Simulation summary

The etch step (*O)Si(OH)3 + H2O(g) + H2O(g) → *OH + H2O(g) + Si(OH)4(g) (H2O breaking the last Si-O back bond, with a second H2O as the proton's relay; once the site has reacted with 1 H2O) on amorphous SiO$_2$ surface with an OH density of 4.1 nm⁻² (site with one Si atom initially bonded to four O atoms (1.61, 1.62, 1.63, 1.64 Å), 1.45 nm² surface cell) was studied in rev-vdW-DF2//r2SCAN+rVV10 (remark: not checked against measurements; one patch of a glass that a learned potential made; one site of one small amorphous model; the surface is metastable, as it has a lower form), where its E$_{coads}$ of both molecules before reaction (negative if bound) equals -1.28 eV, its energy change of reaction, separated reactants to products after desorption equals 0.69 eV, its reaction energy from the separated reactants to the separated products, at the best site found equals 0.61 eV, its energy of the adsorbed products relative to the separated reactants, before desorption equals -0.93 eV and its desorption energy (E$_{des}$) of both product molecules equals 1.62 eV.